Simulation summary

* 4H-SiC (P6₃mc), N(C)-Ti(Si): r2SCAN lowest energy found at a separation of 3.61 Å relative to the nearest-neighbor pair (charge state +1) 0.53 eV
* wurtzite GaN (P6₃mc), Al(Ga)-In(Ga): r2SCAN lowest energy found at a separation of 4.5 Å relative to the nearest-neighbor pair (charge state 0) 0.03 eV